First-principles data

* trigonal Fe₂Si (space group P3̄m1), -1.6% uniaxial strain along [0001]: r2SCAN (remark: doubtful) density of electronic states g(E) within roughly 0.2 eV on either side of the Fermi level 0.355 states/eV per atom, spin polarization near the Fermi level 76.03 %, largest local spin magnetic moment μ_spin 2.755 Bohr magnetons
* monoclinic Ba₂YZrO₆ (space group C2/m), at 10 GPa: r2SCAN (remark: doubtful: the average over energy may be far from the value at the Fermi level itself, and can even change the other way) density of electronic states g(E) within roughly 0.2 eV on either side of the Fermi level 1.045 states/eV per atom
* tetragonal Zr₃W₂ (space group I4/mmm): BLYP density of electronic states g(E) within roughly 0.2 eV on either side of the Fermi level 1.464 states/eV per atom
* Zr6GaAl (space group P-6m2): LAK density of electronic states g(E) within roughly 0.2 eV on either side of the Fermi level 0.767 states/eV per atom
* orthorhombic RuB (space group Immm): HSE06 density of electronic states g(E) within roughly 0.2 eV on either side of the Fermi level 0.226 states/eV per atom, mean Fermi velocity ⟨vF⟩ 8.091 10⁵ m/s, Voigt–Reuss–Hill shear modulus 173.9 GPa, isotropic Young's modulus in the Voigt–Reuss–Hill (VRH) scheme 443.0 GPa, Poisson's ratio (Voigt–Reuss–Hill average) 0.274, longitudinal acoustic velocity (polycrystalline average) 7.770 km/s
* trigonal CoAg (space group P3m1): TM density of electronic states g(E) within roughly 0.2 eV on either side of the Fermi level 0.550 states/eV per atom, mean Fermi velocity ⟨vF⟩ 4.905 10⁵ m/s, spin polarization near the Fermi level -47.64 %, largest local spin magnetic moment μ_spin 1.779 Bohr magnetons
* tetragonal IrRh₆In (space group P4/mmm): OFR2 density of electronic states g(E) within roughly 0.2 eV on either side of the Fermi level 0.904 states/eV per atom
* monoclinic Pb₃Se₄ (space group C2/m): HSE06 density of electronic states g(E) within roughly 0.2 eV on either side of the Fermi level 0.414 states/eV per atom
* EuSrTi2O6 (space group I-42m), +1.5% biaxial strain in the (001) plane, other dimensions held: PBEsol density of electronic states g(E) within roughly 0.2 eV on either side of the Fermi level 1.114 states/eV per atom, spin polarization near the Fermi level 87.39 %, largest local spin magnetic moment μ_spin 6.441 Bohr magnetons, elastic strain energy 6.080 meV atom⁻¹, mean in-plane stress σ∥ (positive = tensile) 5.808 GPa
* orthorhombic NbCuAl (space group Imma), on the lattice of ZrCuAl: PBEsol (remark: doubtful: two programs disagree under PBEsol) density of electronic states g(E) within roughly 0.2 eV on either side of the Fermi level 0.594 states/eV per atom
* hexagonal Nb₃Pt₂ (space group P6₃/mmc), on the lattice of Mo3Pt2: HSE06 density of electronic states g(E) within roughly 0.2 eV on either side of the Fermi level 0.583 states/eV per atom
* tetragonal Ti₅Cu₃ (space group P4/mmm): rev-vdW-DF2 density of electronic states g(E) within roughly 0.2 eV on either side of the Fermi level 0.823 states/eV per atom
* orthorhombic V₃Nb (space group Cmcm): LDA density of electronic states g(E) within roughly 0.2 eV on either side of the Fermi level 1.677 states/eV per atom
* orthorhombic La₂CuN₃ (space group Immm): PBEsol density of electronic states g(E) within roughly 0.2 eV on either side of the Fermi level 0.715 states/eV per atom, largest local spin magnetic moment μ_spin 0.000 Bohr magnetons
* tetragonal UIr₂Si₂ (space group P4/nmm): PBEsol+SOC (remark: not the ground state) density of electronic states g(E) within roughly 0.2 eV on either side of the Fermi level 1.290 states/eV per atom, largest local spin magnetic moment μ_spin 0.781 Bohr magnetons, largest orbital moment magnitude on any atom 1.308 Bohr magnetons; vs experimental value: ordered moment = 0.1 μB (CaBe2Ge2 type, for U, neutron diffraction)
* trigonal LaAl₂Si₂ (space group P3̄m1): r2SCAN density of electronic states g(E) within roughly 0.2 eV on either side of the Fermi level 0.370 states/eV per atom
* MoSn₃Se₈, two-dimensional (2D) nanosheet: LDA (remark: not the ground state) density of electronic states g(E) within roughly 0.2 eV on either side of the Fermi level 0.456 states/eV per atom, spin polarization near the Fermi level 23.17 %, largest local spin magnetic moment μ_spin 0.365 Bohr magnetons
* AuHg4 (space group I4/m): PBEsol (remark: doubtful: it relaxed to a cell whose proportions differ from the given one's by over 8%) density of electronic states g(E) within roughly 0.2 eV on either side of the Fermi level 0.354 states/eV per atom
* hexagonal NbS (space group P6̄m2), +1.5% biaxial strain in the (0001) plane: optB88-vdW density of electronic states g(E) within roughly 0.2 eV on either side of the Fermi level 0.676 states/eV per atom, mean Fermi velocity ⟨vF⟩ 5.202 10⁵ m/s, elastic strain energy 6.692 meV atom⁻¹, mean in-plane stress σ∥ (positive = tensile) 4.199 GPa
* LuRu2BP (space group Cmcm): SCAN+rVV10 density of electronic states g(E) within roughly 0.2 eV on either side of the Fermi level 0.413 states/eV per atom
* tetragonal CaLaSe₂ (space group P4/mmm), +1.5% biaxial strain in the (001) plane: r2SCAN density of electronic states g(E) within roughly 0.2 eV on either side of the Fermi level 0.366 states/eV per atom, mean Fermi velocity ⟨vF⟩ 6.722 10⁵ m/s, elastic strain energy 6.083 meV atom⁻¹, mean in-plane stress σ∥ (positive = tensile) 2.251 GPa
* Au6Al (space group R-3): r2SCAN density of electronic states g(E) within roughly 0.2 eV on either side of the Fermi level 0.270 states/eV per atom
* cubic Ru₂NiAl (space group Fm3̄m), +1% biaxial strain in the (001) plane, other dimensions held: r2SCAN density of electronic states g(E) within roughly 0.2 eV on either side of the Fermi level 1.120 states/eV per atom, mean Fermi velocity ⟨vF⟩ 2.745 10⁵ m/s, elastic strain energy 3.860 meV atom⁻¹, mean in-plane stress σ∥ (positive = tensile) 5.031 GPa
* tetragonal Co₄Pd₄Ni (space group I4/mmm): mBEEF density of electronic states g(E) within roughly 0.2 eV on either side of the Fermi level 0.770 states/eV per atom, spin polarization near the Fermi level -66.67 %, largest local spin magnetic moment μ_spin 2.046 Bohr magnetons